{"formula": "clean Cu(111) vs. amorphous SiO2 with 4.1 OH/nm²", "case": "initial uptake of tetrakis(tert-butoxo)hafnium after the inhibitor (dimethylamino)trimethylsilane (100 Pa; a full layer wherever it stays), precursor pressure of 10 Pa", "xc": "transition-state theory on optB88-vdW//r2SCAN+rVV10 (no better than guessing on published processes)", "remark": "r2SCAN+rVV10 missed its lab check on sticking probabilities; first steps on ideal surfaces, not a film's selectivity; one patch of a glass that a learned potential made; the slab has a lower form; this approach missed its lab check on selectivity; uptake on SiO2 is rough", "log10(R_Cu(111)/R_SiO2) for uptake at 150 °C": 25.2}